First-principles data

formula  space group  case  theory  result
In₄P₂BiSb  P3m1  -  SOGGA  G_VRH 20.01 GPa; E_VRH 52.97 GPa; elastic constant C11 80.76 GPa; elastic constant C12 38.33 GPa; elastic constant C13 28.70 GPa; elastic constant C33 98.18 GPa
V₂Ru₅Ir  Amm2  -  PET-MAD-S 1.6 (machine-learned potential)  G_VRH 86.02 GPa; E_VRH 229.9 GPa; ν (Hill average) 0.336; polycrystalline P-wave velocity 5.333 km/s; polycrystalline shear wave velocity 2.650 km/s; Debye temperature ΘD from the average sound velocity 371.4 K
ordered PbSe₀.₇₅S₁.₂₅  Cm  -  PET-OMat-S (machine-learned potential)  G_VRH 13.39 GPa; E_VRH 34.39 GPa; maximum phonon frequency at Γ (simulation cell) 247.9 cm-1; formation energy referenced to the Fd-3m phases of PbS₂ and PbSe₂ 1.343 meV atom⁻¹; ν (Hill average) 0.284; polycrystalline P-wave velocity 2.721 km/s
Na₂CsNbO₄  I-42m  -  MACE-MPA-0 (machine-learned potential)  G_VRH 16.45 GPa; E_VRH 42.59 GPa; elastic constant C11 65.97 GPa; elastic constant C12 25.00 GPa; elastic constant C13 23.73 GPa; elastic constant C33 42.04 GPa
SrHN  I4mm  -  PET-OMAD-S+D3(BJ) (machine-learned potential)  G_VRH 28.91 GPa; E_VRH 75.23 GPa; elastic constant C11 132.5 GPa; elastic constant C12 29.09 GPa; elastic constant C13 25.11 GPa; elastic constant C33 143.1 GPa
Pb4GeSe2Te3  R3m  -  GGA-PBEsol  G_VRH 31.18 GPa; E_VRH 77.53 GPa; elastic constant C11 89.74 GPa; elastic constant C12 21.98 GPa; elastic constant C13 38.57 GPa
Ag₃IrAu₂  P4/mmm  -  PET-OMAD-S (machine-learned potential)  G_VRH 45.09 GPa; E_VRH 123.6 GPa; elastic constant C11 258.2 GPa; elastic constant C12 109.2 GPa; elastic constant C13 130.0 GPa; elastic constant C33 186.0 GPa
Au₂SbSn  Pm  -  MACE-MPA-0 (machine-learned potential)  G_VRH 16.77 GPa; E_VRH 46.41 GPa; ν (Hill average) 0.384; polycrystalline P-wave velocity 2.791 km/s; polycrystalline shear wave velocity 1.211 km/s; Debye temperature ΘD from the average sound velocity 143.1 K
LiSePS  Pm  -  r²SCAN  G_VRH 22.37 GPa; E_VRH 54.52 GPa; ν (Hill average) 0.219; polycrystalline P-wave velocity 4.430 km/s; polycrystalline shear wave velocity 2.658 km/s; Debye temperature ΘD from the average sound velocity 325.1 K
Na₂CdZnP₂  P-6m2  -  GGA-PBEsol  G_VRH 23.46 GPa; E_VRH 58.78 GPa; elastic constant C11 129.1 GPa; elastic constant C12 59.98 GPa; elastic constant C13 14.46 GPa
Hf6NbCr2In3  Cmmm  -  MACE-MPA-0 (machine-learned potential)  G_VRH 45.30 GPa; E_VRH 120.2 GPa; maximum phonon frequency at Γ (simulation cell) 193.8 cm-1; formation energy referenced to the P4/mmm phases of Hf₂CrIn and Hf₂NbIn 31.11 meV atom⁻¹; ν (Hill average) 0.327; polycrystalline P-wave velocity 3.954 km/s
BaGa₃Al  I4mm  -  PET-OMAD-S (machine-learned potential)  G_VRH 27.66 GPa; E_VRH 70.11 GPa; elastic constant C11 72.74 GPa; elastic constant C12 35.37 GPa; elastic constant C13 37.97 GPa; elastic constant C33 85.49 GPa
Mg₂ScNi₃  P4/mmm  -  MACE-MPA-0 (machine-learned potential)  G_VRH 41.11 GPa; E_VRH 106.9 GPa; elastic constant C11 126.5 GPa; elastic constant C12 78.37 GPa; elastic constant C13 68.11 GPa; elastic constant C33 120.0 GPa
GaB₄N₃P₂  Imm2  -  GFN1-xTB (tight binding)  G_VRH 48.34 GPa; E_VRH 132.5 GPa; ν (Hill average) 0.370; calculated Vickers hardness (empirical relation) 7.300 GPa; polycrystalline P-wave velocity 7.946 km/s
Si3Ge2Sn  I-4m2  -  PET-MAD-S 1.6 (machine-learned potential)  G_VRH 40.74 GPa; E_VRH 102.6 GPa; elastic constant C11 130.9 GPa; elastic constant C12 33.09 GPa; elastic constant C13 49.58 GPa; elastic constant C33 111.5 GPa
BaPdP  P63/mmc  -  PET-OMAD-S (machine-learned potential)  G_VRH 26.56 GPa; E_VRH 71.00 GPa; elastic constant C11 117.6 GPa; elastic constant C12 78.79 GPa; elastic constant C13 40.39 GPa; elastic constant C33 107.5 GPa
ScCoNiB₂  I-4m2  -  SevenNet-0 (machine-learned potential)  G_VRH 67.49 GPa; E_VRH 179.9 GPa; elastic constant C11 254.3 GPa; elastic constant C12 147.7 GPa; elastic constant C13 138.5 GPa; elastic constant C33 256.3 GPa
ordered Zr₀.₂₅Ti₀.₇₅S₂  R-3m  -  GFN1-xTB (tight binding)  G_VRH 16.36 GPa; E_VRH 41.35 GPa; maximum phonon frequency at Γ (simulation cell) 342.9 cm-1; ν (Hill average) 0.264; polycrystalline P-wave velocity 3.840 km/s; polycrystalline shear wave velocity 2.176 km/s
In3As2S  P-3m1  -  SevenNet-l3i5 (machine-learned potential)  G_VRH 19.02 GPa; E_VRH 51.11 GPa; elastic constant C11 77.48 GPa; elastic constant C12 46.10 GPa; elastic constant C13 40.84 GPa; elastic constant C33 79.59 GPa
LaZrPt₂Ge₂  P-3m1  -  SevenNet-l3i5 (machine-learned potential)  G_VRH 30.72 GPa; E_VRH 84.64 GPa; elastic constant C11 196.4 GPa; elastic constant C12 124.3 GPa; elastic constant C13 86.85 GPa; elastic constant C33 116.6 GPa
magnesium boron nitride  P4/mmm  at 10 GPa  GGA-PBEsol  G_VRH 39.63 GPa; E_VRH 109.7 GPa; elastic constant C11 340.5 GPa; elastic constant C13 73.91 GPa; elastic constant C33 320.4 GPa; elastic constant C44 3.70 GPa
LiYSe2  P-3m1  -  PET-OMAD-S+D3(BJ) (machine-learned potential)  G_VRH 32.00 GPa; E_VRH 77.86 GPa; elastic constant C11 101.5 GPa; elastic constant C12 31.96 GPa; elastic constant C13 15.01 GPa; elastic constant C33 88.72 GPa
HfPdNi  I4mm  -  PET-OMat-S (machine-learned potential)  G_VRH 45.68 GPa; E_VRH 124.7 GPa; elastic constant C11 183.4 GPa; elastic constant C12 150.9 GPa; elastic constant C13 121.2 GPa; elastic constant C33 237.7 GPa
Al4PAsSb2  P-4m2  -  SevenNet-l3i5 (machine-learned potential)  G_VRH 25.98 GPa; E_VRH 68.13 GPa; elastic constant C11 96.27 GPa; elastic constant C12 36.43 GPa; elastic constant C13 47.36 GPa; elastic constant C33 86.15 GPa
Zr2S3Te  Pmn21  -  rVV10  G_VRH 15.38 GPa; E_VRH 39.53 GPa; ν (Hill average) 0.285
HfZrN2O  I4mm  -  BEEF-vdW  G_VRH 39.86 GPa; E_VRH 110.0 GPa; elastic constant C11 186.1 GPa; elastic constant C12 131.5 GPa; elastic constant C13 120.0 GPa
Mn₇Ir  I4/mmm  -  SevenNet-0 (machine-learned potential)  G_VRH 60.86 GPa; E_VRH 174.5 GPa; elastic constant C11 480.3 GPa; elastic constant C12 410.5 GPa; elastic constant C13 427.5 GPa; elastic constant C33 438.7 GPa
Cd₃Zn₂Se₂Te₃  Imm2  -  Stillinger-Weber (force field)  G_VRH 21.99 GPa; E_VRH 57.57 GPa; ν (Hill average) 0.309; polycrystalline P-wave velocity 3.717 km/s; polycrystalline shear wave velocity 1.954 km/s; Debye temperature ΘD from the average sound velocity 211.6 K
Ta₂NbSiC₄  P3m1  -  MACE-MPA-0 (machine-learned potential)  G_VRH 41.01 GPa; E_VRH 113.5 GPa; elastic constant C11 231.3 GPa; elastic constant C12 126.8 GPa; elastic constant C13 126.9 GPa; elastic constant C33 245.5 GPa
K2BaW2O8  R-3m  -  GGA-PBEsol  G_VRH 13.55 GPa; E_VRH 36.30 GPa; elastic constant C11 51.36 GPa; elastic constant C12 25.31 GPa; elastic constant C13 26.98 GPa; elastic constant C33 86.27 GPa
TiTa₂Ru₃  P4/mmm  -  PET-OMAD-S (machine-learned potential)  G_VRH 72.77 GPa; E_VRH 198.3 GPa; elastic constant C11 343.7 GPa; elastic constant C12 149.0 GPa; elastic constant C13 219.3 GPa; elastic constant C33 300.3 GPa
TlCdSbCl₆  P312  -  MACE-MPA-0 (machine-learned potential)  G_VRH 5.29 GPa; E_VRH 14.15 GPa; elastic constant C11 27.80 GPa; elastic constant C12 15.28 GPa; elastic constant C13 10.03 GPa; elastic constant C33 15.02 GPa